{"compound": "Ir₃S₈", "space_group": "R-3", "method": "GGA-PBEsol", "stiffness matrix element C33 [GPa]": 191.3, "stiffness matrix element C44 [GPa]": 100.9, "VRH Poisson's ratio": 0.218, "polycrystalline P-wave velocity [km/s]": 5.491, "transverse acoustic velocity v_T in polycrystalline form [km/s]": 3.296, "Debye temperature Θ_D from the average sound velocity [K]": 428.8}
{"compound": "Cr₄In", "space_group": "I4/m", "method": "DFT-LDA", "DOS within ~0.2 eV of E_F [states/eV per atom]": 0.862}
{"compound": "MoOBr₂I₂", "space_group": "C2/m", "system": "-0.75% (001) biaxial strain", "method": "DFT-LDA", "cell volume per atom [A^3/atom]": 25}
{"compound": "Li₂MgCdBiSb", "space_group": "Pmm2", "method": "r²SCAN", "mass per unit volume [g/cm³]": 5.231, "average nearest-neighbor distance ⟨d_NN⟩ [Å]": 2.900, "mean separation ⟨d⟩ between bismuth and its 8 closest neighbors [Å]": 2.933, "mean separation ⟨d⟩ between antimony and its 8 closest neighbors [Å]": 2.901}
{"compound": "TiNiPt5", "space_group": "P4/mmm", "method": "HSE", "cell volume per atom [A^3/atom]": 16}
{"compound": "CuInSb", "space_group": "P3m1", "method": "HSE", "remark": "doubtful: it includes the strain energy of another functional's geometry", "ΔH_f [eV per atom]": 0.1}
{"compound": "CuHf₃N₄", "space_group": "Pm-3m", "method": "OFR2", "cell volume per atom [A^3/atom]": 11}
{"compound": "Ca6SnO8", "space_group": "Fm-3m", "method": "GGA-PBEsol", "cell volume per atom [A^3/atom]": 14}